rubidium graphite (10-10) (space group #191), t_film = 12.8 Å | LDA | surface energy: 3.04 J/m^2